First-principles data

r2SCAN+rVV10 predicts that MoS4 in Pm has a gravimetric O2 uptake in the first step of 28.5 %. DFT (r2SCAN) gives triclinic Mg4TiN4 in P-1, #2 a gravimetric O2 uptake in the first step of 23.9 %. r2SCAN+rVV10 gives Li2MgAs2 in Cmc21 a gravimetric O2 uptake in the first step of 8.5 %. r2SCAN+rVV10 gives trigonal MoSeS in P-3m1, #164 a gravimetric O2 uptake in the first step of 7.7 %.